1. ordered PtS0.75Se0.75Te0.5 (space group Cm, monoclinic): rVV10 theoretical band gap 0.00 eV
2. Pd2In3 (space group P4/mbm, tetragonal), (100)-oriented surface, slab thickness = 7.3 Å: hybrid DFT (HSE06) theoretical band gap 0.00 eV
3. MoPd5 (space group Cmmm, orthorhombic), (010)-oriented surface, slab thickness = 11.6 Å: DFT (LDA) density of states within about 0.2 eV of the Fermi level 0.947 states/eV per atom
4. CsRbGeCl3Br (space group Amm2, orthorhombic): rSCAN (remark: doubtful: it includes the strain energy of another functional's geometry) energy of mixing from Cs2GeCl3Br and Rb2GeCl3Br in the I4mm structure 2.039 meV/atom
5. SrGe2 (space group Pnma): r2SCAN+D3(BJ)-ATM+SOC formation energy -0.57 eV per atom
6. TiPd4 (space group I4/m), (110) surface, 13.1 Å film: DFT-PBEsol density of states within about 0.2 eV of the Fermi level 0.904 states/eV per atom
7. YRh4Ge2 (space group P42/mnm, tetragonal), (001)-oriented surface, slab thickness = 7.7 Å: hybrid DFT (HSE06) (remark: doubtful: it includes the strain energy of another functional's geometry) surface energy 2.05 J/m²
8. Sc3AsSe2 (space group C2/m, monoclinic): DFT (r2SCAN) shortest distance between two atoms 2.667 Å
9. Hf3Ti4CN6 (space group R3m, rhombohedral): DFT (LDA) density of states within about 0.4 eV of the Fermi level 0.360 states/eV per atom
10. layered hexagonal MgMoN2: DFT-PBEsol theoretical widest gap near the Fermi level 0.734 eV, theoretical gap between filled and empty levels 0.734 eV
11. Pt2Al (space group Pnma, orthorhombic), tin dopant on a platinum site (Sn(Pt)) (site 1 of 2), 1/16 substitution: r2SCAN-L density of states within about 0.4 eV of the Fermi level 0.301 states/eV per atom
12. Mg3IrCu (space group Cmcm, orthorhombic), (100)-oriented surface, slab thickness = 8.9 Å: MS-B86bl work function 3.65 eV
13. RhCo2 (space group P4/nmm, tetragonal), (100)-oriented surface, slab thickness = 3.9 Å: hybrid DFT (HSE06) density of states within about 0.2 eV of the Fermi level 0.403 states/eV per atom, spin polarisation near the Fermi level -28.13 %, largest spin moment on one atom 2.329 μB
14. Mo2GaC MAX phase, boron dopant on a carbon site (B(C)), 1/8 substitution: DFT-PBEsol substitution energy -0.37 eV
15. Mg6SnO8 (space group Fm-3m, cubic), sulfur dopant on an oxygen site (S(O)) (6-fold site), 6.25% S-doped: hybrid DFT (HSE06) theoretical widest gap near the Fermi level 4.932 eV, theoretical gap between filled and empty levels 4.932 eV
16. FeCoSi, film, in (010) orientation,, approximately 7 Å thick: DFT-PBEsol lattice constant a 4.801 Å, lattice constant b 7.040 Å, mean distance to the nearest neighbour 2.314 Å, height between the outermost atoms 5.967 Å
17. Ti2MoPt (space group P4/mmm): PBEsol+DMFT largest lasting moment of a d shell in the paramagnet 0.093 μB, largest instantaneous moment of a d shell 1.737 μB, mass enhancement of the quasiparticles 1.120
18. Sc4BiTe2Se (space group P2/m): DFT (r2SCAN) lattice constant a 7.136 Å, lattice constant b 4.100 Å, lattice constant c 7.141 Å
19. Ba2La4Sb3O2 (space group I4/mmm, tetragonal), (101)-oriented surface, slab thickness = 4.8 Å: DFT (r2SCAN) work function 2.50 eV
20. IrRh4Al5 (space group P4/mmm, tetragonal): SevenNet-l3i5 (machine-learned potential) lowest optical phonon at the zone centre (negative if imaginary) 56.73 cm⁻¹
21. ordered Sr0.5Ca0.5AuZn (space group P-3m1, trigonal), (11-20)-oriented surface, slab thickness = 4.5 Å: DFT-PBEsol surface energy 0.85 J/m²
22. Cu2SnSSe2 (space group Cmc21, orthorhombic), (110)-oriented surface, slab thickness = 5.9 Å: hybrid DFT (HSE06) theoretical band gap 1.29 eV
23. Pt2Ni3 (space group I4/mmm): r2SCAN+rVV10 net magnetic moment 0.61 μB per atom
24. InAt3 (space group C2/m, monoclinic), magnesium dopant on an indium site (Mg(In)), 1/8 substitution: HSE06+D3(BJ) substitution energy -0.44 eV